Calculated properties

We ran PBEsol on SrNi2Si2N in #139 (ε_[100] = +2%, uniaxial) and found that its computed bandgap energy is 0.00 eV.